compound	system	theory	result
the intermediate in the aqueous oxidation of the Ge-Si bond of Ge(SiH3)3-SiH3 (a cluster model of SiGe) by H2O2 with HF	3 further explicit waters, etchant at 1 mol/L, its parts already together, multistep oxidation; at this point: with the bond whole	ωB97M-V/SMD//B3LYP-D4	WBI(Ge–Si_leaving) 0.88; intrinsic atomic orbital (IAO) charge on the Ge center -0.32 e; intrinsic atomic orbital (IAO) charge of the departing silicon 0.59 e
TS1 for Ge–Si bond cleavage in GeH2(SiH3)-SiH3 (SiGe cluster model) by aqueous OH⁻	1 further explicit water, etchant at 1 mol/L, direct path with no adduct; at this point: Ge-O forms and Ge-Si breaks	ωB97M-V/SMD//B3LYP-D4	WBI(Ge–Si_leaving) 0.48; intrinsic atomic orbital (IAO) charge on the Ge center 0.47 e; intrinsic atomic orbital (IAO) charge of the departing silicon -0.09 e; Wiberg bond index of the forming Ge–O bond 0.49
the transition state in the aqueous cleavage of the Ge-Si bond of GeH2F-SiH3 (a cluster model of SiGe) by HF	3 further explicit waters, etchant at 1 mol/L, direct path with no adduct; at this point: Ge-F forms, Ge-Si breaks and 3 H transfers	ωB97M-V/SMD//B3LYP-D4	WBI(Ge–Si_leaving) 0.14; intrinsic atomic orbital (IAO) charge on the Ge center 1.26 e; intrinsic atomic orbital (IAO) charge of the departing silicon -0.15 e; Wiberg bond index of the forming Ge–F bond 0.59
the transition state in the aqueous cleavage of the Ge-Si bond of Ge(SiH3)3-SiH3 (a cluster model of SiGe) by HF2⁻ with NH4⁺	3 further explicit waters, etchant at 1 mol/L, its parts already together, direct path with no adduct; at this point: Ge-F forms, Si-F forms, Ge-Si breaks and H transfer	ωB97M-V/SMD//B3LYP-D4	WBI(Ge–Si_leaving) 0.17; intrinsic atomic orbital (IAO) charge on the Ge center 0.25 e; intrinsic atomic orbital (IAO) charge of the departing silicon 0.00 e; Wiberg bond index of the forming Ge–F bond 0.43
second transition state in the aqueous oxidation of the Ge-Si bond of Ge(OH)3-SiH3 (a cluster model of SiGe) by peracetic acid	3 further explicit waters, etchant at 1 mol/L, multistep oxidation; at this point: Ge-O forms, O-O breaks and H transfer	ωB97M-V/SMD//B3LYP-D4	WBI(Ge–Si_leaving) 0.13; intrinsic atomic orbital (IAO) charge on the Ge center 0.97 e; intrinsic atomic orbital (IAO) charge of the departing silicon 0.95 e; Wiberg bond index of the forming Ge–O bond 0.23
transition state in the aqueous cleavage of the Ge-Si bond of Ge(SiH3)(OH)2-SiH3 (a cluster model of SiGe) by HF	no further explicit waters, etchant at 1 mol/L, direct path with no adduct; at this point: Ge-F forms, Ge-Si breaks and H transfer	ωB97M-V/SMD//B3LYP-D4	WBI(Ge–Si_leaving) 0.36; intrinsic atomic orbital (IAO) charge on the Ge center 1.13 e; intrinsic atomic orbital (IAO) charge of the departing silicon 0.51 e; Wiberg bond index of the forming Ge–F bond 0.14